Yb<sub>4</sub>Ni<sub>2</sub>C<sub>5</sub> (Pmm2), (120) face / r²SCAN / work function: 2.80 eV
Zr5C3N2 (R-3m), interstitial O / r²SCAN / binding energy of a single interstitial O atom: 0.74 eV / excess volume of the cell with one added O atom over the pristine cell: 10.8 Å3 / change in total magnetic moment of the cell on adding one O atom: 0.00 Bohr magnetons
Cs<sub>2</sub>NaMoCl<sub>6</sub> double perovskite (Fm-3m), (331) face / r²SCAN+U+rVV10 / surface energy γ: 0.38 J/m^2
Zr<sub>3</sub>In (Pm-3m) / r²SCAN / crystal elongation from the Wulff construction: 1 / Wulff shape flatness: 1 / Wulff area ratio A<sub>hkl</sub>/A<sub>total</sub> for the dominant form: 36 % / ⟨γ⟩_Wulff: 1.738 J/m^2 / E<sub>form</sub> (5 nm NP): 0.003 eV per atom / Wadell sphericity of the Wulff polyhedron: 0.96